First-principles data

NbAgCo2Ni2 (Imm2, No. 44) | DFT (PBEsol) | mean distance from Ni to its 6 nearest neighbours: 2.352 Å
Mg4CoNiO6 (C2/m, No. 12) | hybrid DFT (HSE06) | mean distance from Ni to its 6 nearest neighbours: 2.108 Å | mean distance from Co to its 6 nearest neighbours: 2.123 Å